DFT results

PBEsol gives rutile-type RhO₂ an electronic density of states near the Fermi level (within about 0.2 eV) of 0.602 states/eV per atom.